Calculated properties

single W adatom on Cu(100) with Mn in a quarter of its top layer by PBEsol (remark: not checked against measurements; a lower route may have been missed; the adatom is metastable, as it's lower once it enters or rearranges the surface; functionals disagree on its spin; the added element's arrangement is assumed) => adatom–substrate atom exchange barrier 0.793 eV
single Mo adatom on one layer of pseudomorphic Cu on Rh(111) by PBEsol (remark: not checked against measurements; the adatom is metastable, as it's lower once it enters or rearranges the surface; it may sink or react before it hops; it's partly embedded in the top layer; the added element's arrangement is assumed) => adatom–substrate atom exchange barrier 0.088 eV
a single Co adatom on Ir(100) by r²SCAN+rVV10 (remark: this method missed its lab check on barriers; the program warned about an electronic state) => adatom–substrate atom exchange barrier 1.445 eV
single Ru adatom on Mo(110) with Ni in a quarter of its top layer by r²SCAN+rVV10 (remark: not checked against measurements; the added element's arrangement is assumed) => adatom–substrate atom exchange barrier 1.041 eV
single Ta adatom on the Al(111) surface by r²SCAN+rVV10 (remark: this method missed its lab check on barriers; a lower route may have been missed) => adatom–substrate atom exchange barrier 0.639 eV
individual W ad-atom on W(110) whose topmost layer has one in four atoms replaced by Bi by r²SCAN+rVV10 (remark: not checked against measurements; the adatom is metastable, as it's lower once it enters or rearranges the surface; it may sink or react before it hops; the added element's arrangement is assumed) => adatom–substrate atom exchange barrier 0.706 eV